Computed values

Mn2Sn2O5 [#14]
functional: r2SCAN+U+rVV10
magnetic moment: 0.00 μ_B/atom

titanium(III) oxide [#60]
functional: r2SCAN+U
remark: not an altermagnet
maximum spin polarization of the current over all directions: 0.00 %
largest altermagnetic splitting between spin-up and spin-down bands: 0.00 eV
mean altermagnetic spin-splitting energy ⟨ΔE⟩: 0.000 eV

cubic Laves phase YCo2 [Fd-3m], (111) surface
functional: r2SCAN meta-GGA
E_surf: 1.37 J/m²

Zn2Sc2O5 [#14]
functional: r2SCAN meta-GGA
magnetic moment: 0.00 μ_B/atom

RaSnWO6 [#149]
functional: r2SCAN meta-GGA
mean atomic volume: 16.3 A^3/atom

Li6BeI8 [#225], (2 1 0) slab
functional: r2SCAN meta-GGA
remark: perhaps lowered by a distortion
E_surf: 0.07 J/m²

Sr2ZnO2(SeO4) [#29]
functional: r2SCAN+rVV10
mean atomic volume: 14.9 A^3/atom

LaCr3Sn [#11]
functional: r2SCAN meta-GGA
magnetic moment: 0.03 μ_B/atom